compound	case	theory	remark	result
amorphous InGaZnO4 of low density (5.53 g/cm³)	Ga atom (bonded to 4 O; 3.05 Å from the defect) at an O vacancy holding one H (charge -1; as H on metal; the missing O was bonded to 1 Ga and 2 Zn; nearest metals Ga at 1.8 Å, Zn at 2.1 Å, Zn at 2.6 Å, In at 2.9 Å and Ga at 3.1 Å)	LAK on r2SCAN geometries	such values missed their lab check; a learned potential made the glass; the structure isn't a minimum in HSE06; it may ionize in a larger cell; metals trap two of the electrons, and in HSE06 such forms are almost never as stable as charge +1; includes a lasting rearrangement of the glass	⁷¹Ga quadrupole coupling constant (C_Q) -12.8 MHz
amorphous gallium-zinc oxide (5:1 Ga:Zn)	Ga atom (bonded to 5 O; 3.90 Å from the defect) at interstitial H (charge -1; as H on metal; nearest metals Ga at 1.5 Å, Ga at 1.8 Å, Ga at 3.0 Å, Ga at 3.1 Å and Ga at 3.2 Å)	LAK on r2SCAN geometries	such values missed their lab check; a learned potential made the glass; usually not the lowest form at this charge	⁷¹Ga quadrupole coupling constant (C_Q) 13.3 MHz
amorphous In-Ga oxide (In:Ga = 1:5)	Ga atom (bonded to 5 O at 1.90 to 1.98 Å), defect-free, quenched sample 1	DFT-r2SCAN	such values missed their lab check; a learned potential made the glass	⁷¹Ga quadrupole coupling constant (C_Q) 13.6 MHz; EFG asymmetry parameter η 0.12
amorphous In-Ga-Zn-O (In:Ga:Zn = 2:1:1)	Ga atom (bonded to 4 O; 3.07 Å from the defect) at interstitial H (charge -1; as a hydroxyl; nearest metals Ga at 2.5 Å, Ga at 2.6 Å, In at 2.8 Å, Ga at 3.1 Å and Ga at 3.1 Å)	HSE06 on r2SCAN geometries	such values missed their lab check; a learned potential made the glass; it may ionize in a larger cell; metals trap two of the electrons, and in HSE06 such forms are almost never as stable as charge +1; includes a lasting rearrangement of the glass	⁷¹Ga quadrupole coupling constant (C_Q) 6.6 MHz
Ga2O3 in the amorphous phase	Ga atom (bonded to 5 O at 1.86 to 1.99 Å), melt-quench model no. 1, without defects	LAK on r2SCAN geometries	such values missed their lab check; a learned potential made the glass; the sign means little, as η is near 1	⁷¹Ga quadrupole coupling constant (C_Q) 21.7 MHz
amorphous In-Ga-Zn-O (In:Ga:Zn = 1:3:2)	Ga atom (bonded to 4 O; 3.84 Å from the defect) at an O vacancy (charge +2; the missing O was bonded to 2 Ga and 1 Zn; nearest metals Ga at 2.3 Å, Zn at 2.7 Å, Ga at 3.2 Å, Ga at 3.4 Å and Zn at 3.5 Å)	DFT-r2SCAN	such values missed their lab check; a learned potential made the glass	⁷¹Ga quadrupole coupling constant (C_Q) -14.1 MHz; EFG asymmetry parameter η 0.66
amorphous In-Ga-Zn oxide (In:Ga:Zn = 3:1:2)	Ga atom (bonded to 4 O; 2.88 Å from the defect) at an O vacancy holding two H (charge 0; as two H on metals; the missing O was bonded to 2 In and 1 Ga; nearest metals Ga at 1.8 Å, In at 2.1 Å, In at 2.4 Å, Ga at 3.4 Å and Zn at 3.5 Å)	HSE06 on r2SCAN geometries	such values missed their lab check; a learned potential made the glass	⁷¹Ga quadrupole coupling constant (C_Q) 13.3 MHz
amorphous indium-gallium oxide (3:1 In:Ga)	Ga atom (neighbours O at 1.81, 1.84, 1.85 and 1.92 Å; nearest metal In at 3.09 Å; 2.06 Å from the defect) at an O vacancy (charge +2; the missing O was bonded to 1 In and 2 Ga; nearest metals Ga at 2.1 Å, In at 2.3 Å, Ga at 2.8 Å, In at 3.4 Å and Ga at 3.4 Å)	DFT-r2SCAN	such values missed their lab check; a learned potential made the glass; includes a lasting rearrangement of the glass	⁷¹Ga quadrupole coupling constant (C_Q) 19.0 MHz; EFG asymmetry parameter η 0.86